According to r²SCAN, neutral H in an interstitial position in La4Ag2O (space group I4/mmm) (35-atom supercell) has a mean density of states in a window of roughly ±0.4 eV centred on EF of 0.794 states/eV per atom.
According to HSE, TiTa2V3C3 (space group P3m1) has a mean density of states in a window of roughly ±0.4 eV centred on EF of 0.374 states/eV per atom.
At the r²SCAN level, Zn substituting for Li in LiVPO5 (space group Pnma) (1 in 4) shows a cell spin magnetic moment of 5 μ_B and a highest spin moment of any atom of 1.304 μ_B.
At the vdW-DF-C09 level, a (100) film of GaSb (about 14 Å thick, with Bi for the outermost Sb) shows a WF of 4.16 eV.
At the DD-RSH-CAM level, P replacing N (next to 2 Si) in Mg2SnSiN4 (space group P2221) (12.5% P doping) shows a computed largest energy gap near the Fermi level of 2.216 eV and a computed highest occupied to lowest unoccupied eigenvalue gap of 2.216 eV.
At the GGA-PBEsol level, the (11-20) face of Ta2CN (space group P-6m2) (d_slab = 4.5 Å) shows an E_surf of 3.22 J/m².
According to HSE, the (110) face of AuO (space group P21/c) (d_slab = 7.8 Å) has an ionisation energy of 7.11 eV.
At the r²SCAN level, the (010) surface of Ta2W4Mo (space group Cm) (4.5 Å film) shows a WF of 4.60 eV.
According to HSEsol, MgCd2STe2 (space group P3m1) has an electron effective mass of 0.16 m_0.
According to r²SCAN, neutral C in an interstitial position in Mg6In2Ga (space group P-62m) (27-atom supercell) has a maximum change in position of a host atom of 0.635 Å.
At the GGA-PBEsol level, a neutral missing Se atom (site 3 of 3) in a sheet of HfSnSSe3 (24-atom supercell) shows a computed largest energy gap near the Fermi level of 0.506 eV and a computed highest occupied to lowest unoccupied eigenvalue gap of 0.506 eV.
According to HSE, S replacing Br in CsGeBiBr6 (space group P312) (1-in-18 replacement) has a computed largest energy gap near the Fermi level of 1.983 eV, a computed highest occupied to lowest unoccupied eigenvalue gap of 1.096 eV, a cell spin magnetic moment of 1 μ_B and a highest spin moment of any atom of 0.274 μ_B.
At the SevenNet-0 (machine-learned potential) level, the (010) face of barium monosilicide (space group Pnma) (d_slab = 10.2 Å) shows an E_surf of 0.31 J/m².
At the HSE level, a neutral Ag-on-Rb antisite in Rb2ScAgF6 (space group Fm-3m) (30-atom supercell) (remark: doubtful: the cell's symmetry or starting geometry may have kept it from a lower structure) shows a computed largest energy gap near the Fermi level of 3.453 eV and a computed highest occupied to lowest unoccupied eigenvalue gap of 3.453 eV.
At the r²SCAN level, Hf3Co (space group Pm-3n) shows a mean density of states in a window of roughly ±0.4 eV centred on EF of 1.238 states/eV per atom.
According to HISS, paraelectric SnPS3 has a computed largest energy gap near the Fermi level of 2.702 eV and a computed highest occupied to lowest unoccupied eigenvalue gap of 2.702 eV.
At the r²SCAN level, the (110) face of CoCu2Al2 (space group I4mm) (d_slab = 8.4 Å) shows a WF of 4.67 eV.
According to SCAN+rVV10, Pt replacing Ni in Y2NiGe3 (space group P6/mmm) (1-in-4 replacement) (remark: doubtful: it includes the strain energy of another functional's geometry) has a substitution energy E_sub of -1.11 eV.
At the HSE level, the (010) surface of Pd2Au3Sn2 (space group C2/m) (5.2 Å film) shows a mean density of states in a window of roughly ±0.2 eV centred on EF of 0.377 states/eV per atom.
According to GGA-PBEsol, the (101) face of Zr4CoPd (space group P4/mcc) (d_slab = 8.2 Å) has an E_surf of 1.93 J/m².
At the mBEEF level, a two-dimensional structure of Re2SSeTe2 (space group P-1) (1-layer-thick film) (remark: doubtful: it includes the strain energy of another functional's geometry) shows a heat of formation of -0.26 eV/atom.
According to r²SCAN, neutral H in an interstitial position in CaSb2O4 (space group C2/m) (28-atom cell, chemical potentials of the pure elements) (remark: doubtful: it includes the strain energy of another functional's geometry) has a defect formation enthalpy ΔHf of 1.35 eV.
According to HLE17, Sr replacing K in K2NaMnCl6 (space group I4/m) (1-in-6 replacement) (remark: doubtful: the moment doesn't fit the electron count, so bands are partly filled on this k-mesh) has a cell spin magnetic moment of 1.142 μ_B and a highest spin moment of any atom of 4.574 μ_B.
At the GGA-PBEsol level, the (010) surface of Ti5WGe2Si2 (space group Cmmm) (8.7 Å film) shows a mean density of states in a window of roughly ±0.2 eV centred on EF of 0.826 states/eV per atom.
According to HSE, SrCa4MgO6 (space group C2/m) has a density of 3.718 g/cm3, an avg. NN distance rNN of 2.311 Å, a cell length a of 5.847 Å, a lattice parameter b of 10.20 Å, a lattice parameter c of 5.821 Å and a ∠(a, c) of the conventional cell of 108.7 deg.
According to r2SCAN+rVV10, the (10-10) surface of Zr3O (space group R-3c) (6.5 Å film) has a WF of 3.12 eV.
According to HSE, Al replacing In in Ba4ZnIn2 (space group I4/mmm) (1-in-8 replacement) has a mean density of states in a window of roughly ±0.4 eV centred on EF of 0.798 states/eV per atom.
According to DFT-LDA, a neutral missing Cu atom (site 1 of 7) in Cu14ZnSn (space group Amm2) (48-atom supercell) has a mean density of states in a window of roughly ±0.4 eV centred on EF of 0.292 states/eV per atom.
At the GGA-PBEsol level, the (110) surface of Zr5RuFe4 (space group P4/mmm) (4.5 Å film) shows a WF of 3.78 eV.
According to HSE, Ni replacing Pt (site 1 of 2) in D0c Pt3Al (1-in-24 replacement) has a mean density of states in a window of roughly ±0.4 eV centred on EF of 0.419 states/eV per atom.
According to BEEF-vdW, a neutral Au-on-Zn antisite in Pd2AuZn (space group P4/mmm) (32-atom cell, from the pure elements) (remark: doubtful: it includes the strain energy of another functional's geometry) has a defect formation enthalpy ΔHf of 1.49 eV.
According to optB88-vdW, Zr replacing Hf in Hf2V3Fe (space group R-3m) (1-in-8 replacement) has a mean density of states in a window of roughly ±0.4 eV centred on EF of 1.045 states/eV per atom.